Simulation summary

rev-vdW-DF2//r²SCAN+rVV10 run on SiMe3(OEt) adsorbed on dried amorphous SiO2, with strained, exposed Si and 1.4 free OH per nm², non-dissociative adsorption, θ = 0.69 nm⁻² (remark: the same calculation in r2SCAN+rVV10 missed its lab check; one small patch, and a learned potential made the glass; the surface is metastable, as it has a lower form) finished: adsorption energy (negative if bound) = -1.46 eV
ωB97M-V//r²SCAN+rVV10 run on MoF6 adsorbed on the amorphous HfO2 surface carrying 6.7 OH per square nanometre, non-dissociative adsorption, θ = 0.84 nm⁻² (remark: not checked against measurements; partly dissociated, with a bond stretched by over 18%; one small patch, and a learned potential made the glass; a bond of the surface opens) finished: adsorption energy (negative if bound) = -2.24 eV